Computed values

ordered PdNi$_2$Zn$_{2.5}$Cd$_{0.5}$ (space group I4/mmm, tetragonal) was studied in SevenNet-0 (machine-learned potential), where its heat of formation equals -0.30 eV/atom.